First-principles data

At the rVV10 level, CdSn2I4Br2 (space group C2/m) shows a compression modulus of 18 GPa. At the BEEF-vdW level, VNbO₅ (space group P4/nmm) shows an E_form of -2.4 eV per atom. According to r2SCAN meta-GGA, InGaAlN₃ (space group P3m1) ([0001] axis strained uniaxially by +2%) has an a-axis length of 3.250 Å, a c of 8.243 Å, a volumetric mass density of 5.582 g/cm3, an average distance from each atom to its closest neighbor of 1.955 Å, a smallest first-neighbour distance of indium of 2.095 Å and a longest In bond length in the first coordination shell of 2.214 Å. According to DFT (PBEsol), Au₂SiBi₂ (space group P2₁/m) has a compression modulus of 65 GPa. At the DFT (PBEsol) level, Cd3Mg3S2Se4 (space group P3m1) shows a compression modulus of 52 GPa. According to PET-OMat-S (machine-learned potential), CoCu₅ (space group P4/mmm) ([001] axis strained uniaxially by +1.5%) has a softest optical mode frequency at q = 0 (negative if unstable) of 82.29 cm-1. According to PBEsol+SOC, Mn₂NiPt₉ (space group P3̄m1) (+2.4% biaxial strain parallel to (0001)) has a calculated bandgap energy of 0.0 eV. At the r2SCAN meta-GGA level, ordered TaSi₀.₅Ge₀.₅ (space group P2/m) shows an E_form of -0.1 eV per atom. At the SevenNet-0 (machine-learned potential) level, La₂Pt₂Mg (space group Immm) (remark: doubtful: it relaxed to a cell whose proportions differ from the given one's by over 8%; without LO-TO splitting) shows a highest optical phonon frequency at Γ of 232 cm-1. According to r2SCAN meta-GGA, Li₄OBr₂ (space group I4/mmm) ([110] axis strained uniaxially by +0.75%) (remark: without LO-TO splitting) has a highest optical phonon frequency at Γ of 527 cm-1. At the r2SCAN meta-GGA level, LaNiSb₂ (space group P4/nmm) (+1% biaxial strain parallel to (110)) shows a lattice strain perpendicular to the (110) planes of -0.797 %. At the MACE-MPA-0 (machine-learned potential) level, PbSn4O9 (space group C2) (remark: doubtful: the cell is unstable against strain in DFT) shows a compression modulus of 75 GPa. At the PET-OMat-S (machine-learned potential) level, Mn2Fe3 (space group Fmmm) (at 3 GPa) shows a volume per atom of 11 Å³ per atom. At the DFT (PBEsol) level, ordered Mg₀.₇₅Zn₀.₂₅O (space group Cmmm) shows a softest optical mode frequency at q = 0 (negative if unstable) of 156.4 cm-1, a lattice thermal conductivity at 300 K, averaged over x, y and z of 18.18 W/(m·K) and an orientation-averaged phonon thermal conductivity at 300 K for isotopically pure material of 18.88 W/(m·K). According to HSE06 hybrid DFT, GaBP₂ (space group P4̄m2) has a calculated bandgap energy of 1.2 eV. Experiment gives RuAl2 (Fddd) a density of 6.206 g/cm³ (X-ray). According to r2SCAN meta-GGA, RuAl₂ (space group P4/mmm) has a volumetric mass density of 5.150 g/cm3, an average distance from each atom to its closest neighbor of 2.533 Å, an a-axis length of 4.195 Å, a c of 2.840 Å and an average of the 15 shortest interatomic distances from the Al site of 3.214 Å. According to r2SCAN meta-GGA, Ti₃In (space group I4/mmm) (+2% strain along the [001] axis, no transverse cell relaxation) (remark: without LO-TO splitting) has a highest optical phonon frequency at Γ of 268 cm-1. According to DFT-LDA, Cu4TiTe4 (space group I-42m) (-0.75% uniaxial strain along [110]) has a strain energy of 0.339 meV atom⁻¹ and a uniaxial stress σ (positive in tension) of -0.635 GPa. According to DFT (PBEsol), LaTaNbIr2 (space group I-4m2) has a volume per atom of 21 Å³ per atom. According to HSE06 hybrid DFT, Mg₂SnS₃O (space group Cm) has a transverse elastic wave velocity in the polycrystal of 2.539 km s⁻¹ and a Debye temperature Θ_D from the average sound velocity of 305.0 K. At the BLYP level, La₃In₂ (space group Immm) (remark: doubtful: it relaxed to a cell whose proportions differ from the given one's by over 8%) shows a volume per atom of 35 Å³ per atom. According to HSE12, SrAg₄ (space group I4/mmm) has a calculated bandgap energy of 0.0 eV. According to vdW-DF-cx, HfTiHg (space group P4/nmm) (at the lattice parameters of HfTiAg) has a calculated bandgap energy of 0.0 eV. At the DFT (PBEsol) level, Ca₂AgAl₇ (space group P4̄m2) shows a volume per atom of 20 Å³ per atom.